vdW-DF predicts that C7H8N4Te in P2_1, monoclinic (under biaxial strain of -1% in the (010) plane) has a calculated energy band gap of 1.59 eV.
PBEsol+DMFT gives CsMnO6Os in P-31m, trigonal a calculated energy band gap of 0.00 eV.
TPSS gives Ge2SiN4 in I-42d (+1% uniaxial strain along [001]) a calculated energy band gap of 2.84 eV.
DFT-r2SCAN predicts that Cu8IrNi2Ru in I4/mmm, tetragonal has a calculated energy band gap of 0.00 eV.
r²SCANh gives Br (elemental bromine) in Cmce, orthorhombic (under an applied pressure of 1 GPa) a calculated energy band gap of 2.58 eV.
revTPSS gives C2F4 (perfluoroethylene) in P2_1/c, monoclinic (under an applied pressure of 4 GPa) a calculated energy band gap of 5.53 eV.
DFT-r2SCAN predicts that Cu3Au-type Cu3Pd (+1.5% [110] uniaxial strain) has a calculated energy band gap of 0.00 eV. Experimentally, unstrained Cu3Pd (Fm-3m) has a band gap of 0 eV (a metal, no gap).
DFT-HSE06 gives GaN3Sc2 in Amm2, orthorhombic a calculated energy band gap of 2.20 eV.
DFT-HSE06 gives AgAuBr6Li8 in Immm, orthorhombic a calculated energy band gap of 1.24 eV.
r²SCAN0 predicts that As3AuO6 in P2/m, monoclinic has a calculated energy band gap of 2.25 eV.
DFT-HSE06 gives Hf2Mo3Nb in R-3m, rhombohedral (under biaxial strain of -2% in the (0001) plane) a calculated energy band gap of 0.00 eV.
r²SCAN+D3(BJ) gives S2TeZr in Pm, monoclinic a calculated energy band gap of 0.00 eV.